First-principles data

PBEsol predicts that NbCoSn (space group F-43m) (-1.5% biaxial strain in the (001) plane) has a strain energy Es of 9.218 meV/atom and a mean in-plane normal stress in the tension-positive convention of -5.650 GPa.
PBE+D3(BJ) predicts that beta-GaSe (space group P63/mmc) ((0001) biaxial strain, ε = +2%) has a strain energy Es of 6.261 meV/atom and a mean in-plane normal stress in the tension-positive convention of 2.059 GPa.
PBE gives cubic BaTiO3 (space group Pm-3m) (+4.5% uniaxial strain along [001], other dimensions held) a strain energy Es of 19.92 meV/atom and a uniaxial stress σ (positive in tension) of 9.929 GPa.
vdW-DF2 gives ordered In0.875Al0.125P0.375Sb0.625 (space group P3m1) ((0001) biaxial strain, ε = +1.6%) a strain energy Es of 3.996 meV/atom and a mean in-plane normal stress in the tension-positive convention of 1.077 GPa.
CHGNet 0.3.0 (machine-learned potential) predicts that B-type Gd2O3 ((001) biaxial strain, ε = -2.4%) has a strain energy Es of 12.12 meV/atom and a mean in-plane normal stress in the tension-positive convention of -5.555 GPa.
PBE gives ordered Sn0.0625Ge0.5625Si0.375 (space group P3m1) (under uniaxial strain of -0.5% in the [0001] direction) a strain energy Es of 0.292 meV/atom and a uniaxial stress σ (positive in tension) of -0.759 GPa.
PBE+D3(BJ) gives Sb2Te3 (space group R-3m) ((0001) biaxial strain, ε = +2%) a strain energy Es of 5.278 meV/atom and a mean in-plane normal stress in the tension-positive convention of 1.326 GPa.
PBE predicts that ordered Mg0.2Cd0.2Zn0.6O (space group R3m) ((10-10) biaxial strain, ε = -1.5%) has a strain energy Es of 3.273 meV/atom and a mean in-plane normal stress in the tension-positive convention of -2.592 GPa.
r2SCAN gives SrCu2O2 (space group I41/amd) ((110) biaxial strain, ε = +1%) a strain energy Es of 1.220 meV/atom and a mean in-plane normal stress in the tension-positive convention of 1.408 GPa.
PET-OMat-S (machine-learned potential) gives Hf2TiNiSi8 (space group Pm) ((001) biaxial strain, ε = +3%) a strain energy Es of 12.60 meV/atom and a mean in-plane normal stress in the tension-positive convention of 4.190 GPa.
r2SCAN gives tetragonal SrC2 (+3% strain along [110], no Poisson relaxation) a strain energy Es of 4.800 meV/atom and a uniaxial stress σ (positive in tension) of 2.528 GPa.
MEAM (force field) gives Mn2Co3Ni3 (space group P-4m2) (+1% uniaxial strain along [001]) a strain energy Es of 0.500 meV/atom and a uniaxial stress σ (positive in tension) of 1.429 GPa.
MACE-MPA-0 (machine-learned potential) predicts that CoNi2Cu4 (space group Imm2) (under uniaxial strain of +0.75% in the [010] direction) has a strain energy Es of 0.205 meV/atom and a uniaxial stress σ (positive in tension) of 0.772 GPa.
LDA predicts that InAlO3 (space group R32) ((10-10) biaxial strain, ε = -3.6%) has a strain energy Es of 29.78 meV/atom and a mean in-plane normal stress in the tension-positive convention of -13.04 GPa.
PET-MAD-S 1.6 (machine-learned potential) gives Si2CN4 (space group Aea2) ((001) biaxial strain, ε = +1.2%) a strain energy Es of 4.758 meV/atom and a mean in-plane normal stress in the tension-positive convention of 4.821 GPa.
PBE gives LiCuTi4S8 (space group F-43m) (+1% uniaxial strain along [111]) a strain energy Es of 0.523 meV/atom and a uniaxial stress σ (positive in tension) of 0.906 GPa.
SevenNet-l3i5 (machine-learned potential) gives LaLuO2S (space group P3m1) ((0001) biaxial strain, ε = -1.5%) a strain energy Es of 4.954 meV/atom and a mean in-plane normal stress in the tension-positive convention of -2.506 GPa.
GFN1-xTB (tight binding) predicts that Nb ((001) biaxial strain, ε = -1%) has a strain energy Es of 1.145 meV/atom and a mean in-plane normal stress in the tension-positive convention of -1.284 GPa.
rev-vdW-DF2 predicts that Mo3VS2Te6 (space group Pmm2) (+3% biaxial strain in the (010) plane) (remark: doubtful) has a strain energy Es of 18.38 meV/atom.
MACE-MPA-0 (machine-learned potential) predicts that L12 MnNi3 (under uniaxial strain of -1% in the [111] direction) has a strain energy Es of 1.117 meV/atom and a uniaxial stress σ (positive in tension) of -3.140 GPa.
PET-MAD-S 1.6 (machine-learned potential) gives ordered Ga0.4Al0.6 (space group C2/m) ((001) biaxial strain, ε = -2.4%) a strain energy Es of 4.854 meV/atom and a mean in-plane normal stress in the tension-positive convention of -2.095 GPa.
PBEsol gives ordered Sn0.2Si0.8C (space group I-4m2) ((100) biaxial strain, ε = +3%) a strain energy Es of 29.55 meV/atom and a mean in-plane normal stress in the tension-positive convention of 13.41 GPa.
PET-MAD-S 1.6 (machine-learned potential) gives a free-standing 2D crystal of ordered Hf0.75Ti0.25S0.25Se1.75 (+1% in-plane biaxial strain) a strain energy Es of 2.019 meV/atom and an average in-plane stress (tensile positive) of 0.796 N/m.
PET-MAD-S 1.6+D3(BJ) (machine-learned potential) predicts that NaH4N3C3O4 (space group P-1) (under uniaxial strain of +2% in the [001] direction) has a strain energy Es of 0.950 meV/atom and a uniaxial stress σ (positive in tension) of 1.561 GPa.